According to B3LYP-D4/C-PCM with no outer waters, the [Fe(NO3)(OH)(H2O)4] species in an aqueous medium (octahedral, quintet, ligand bound by 1 O; ligand, in any protonation state: nitrate) has a Fe–O(ligand) bond length of 2.262 Å, an iron–hydroxide bond length of 1.938 Å, a shortest iron–water bond length of 2.194 Å and a d_max(Fe–OH2) of 2.268 Å.